First-principles data

1. Ag2BeGeTe4 (I-4, #82): HSE06+D3 calculated bandgap 1.12 eV
2. Ti3Nb3SbTe13 (R3m, #160): DFT-HSE06 calculated smallest direct gap 1.01 eV
3. Fe3Ni(02-21) surface (R-3m, #166): DFT-r2SCAN workfunction 4.85 eV
4. Si2AsP (R3m, #160): DFT-HSE06 calculated bandgap 0.78 eV
5. PbI2 (P63/mmc, #194), temperature: 600, bands: hse06, carriers: holes, doping: 19: r2SCAN's bands fitted to HSE06's (with spin-orbit coupling) E_CBM − E_VBM of the bands used (HSE06+SOC) 2.01 eV
6. Hf4GeN3 (P63/mmc): r2SCAN+rVV10 mass density 12.96 g/cc, energy above the convex hull of competing phases 80 meV per atom, E_coh per atom 7.26 eV/atom, total DOS at the Fermi energy 0.31 per eV per atom
7. Au2S (Pn-3m, #224): DFT-r2SCAN mass density 9.62 g/cc, energy above the convex hull of competing phases -28 meV per atom, E_coh per atom 3.38 eV/atom; vs measured: density = 11 g/cm³ (cubic, 298 K)
8. Bi2S3 (P-3m1, #164): optB88-vdW magnetization M 0.00 Bohr magnetons per atom
9. Ca2HBr2F (P42/nmc, #137): DFT-HSE06 calculated smallest direct gap 5.48 eV, calculated band gap with SOC 5.43 eV
10. BiScTe3 (Pnma, #62), temperature: 300: r2SCAN+rVV10 max. principal κ_L (300 K, BTE, r2SCAN) 1.77 W/m-K, isotropic average of the lattice thermal conductivity tensor at 300 K without isotopic disorder (phonon Boltzmann equation, r2SCAN meta-GGA) 1.00 W/m-K, relative weight of four-phonon processes in the scattering of heat-conducting phonons at 300 K (r2SCAN Boltzmann transport) 11.1 %, r2SCAN BTE mean free path Λ_50 at 50% thermal conductivity accumulation at 300 K 26.1 nm, BTE-calculated LTC along the a axis at 300 K using r2SCAN 0.75 W/m-K, b-axis κ_l at T = 300 K obtained by solving the BTE with the r²SCAN functional 1.77 W/m-K
11. Ta2Zn3Ga14Ge (R-3m, #166): DFT-r2SCAN magnetization M 0.00 Bohr magnetons per atom
12. BeFeGeO4 (R3, #146): r2SCAN+U enthalpy of formation -2.10 eV/atom
13. NiO (Fm-3m), (100) surface: r2SCAN+U E_surf 1.14 J m-2
14. L12 Ni3Ge, spin-orbit: if heavy: DFT-r2SCAN phonon-limited resistivity at 300 K along the most conductive direction (r2SCAN, with any spin-orbit correction) 37.27 μΩ·cm, resistivity along the most resistive direction divided by that along the least resistive (r²SCAN, any spin-orbit correction included) 1.00, r2SCAN Ziman electron-phonon resistivity at 77 K, SOC-corrected where applicable 5.41 μΩ·cm, r2SCAN phonon-limited temperature coefficient of resistivity α at 300 K with any correction for spin-orbit coupling 0.366 % per K, τ_Drude(300 K) 36.0 fs, intraband plasma energy at the r2SCAN level 1.91 eV
15. Pb2HfSnO6 (R3): r2SCAN+rVV10 K_0 49 GPa
16. LiSrS (P4/nmm, #129): DFT-r2SCAN difference in reflectivity between polarization directions at a wavelength of 633 nm 14 points, CIELAB a* − b* -5.0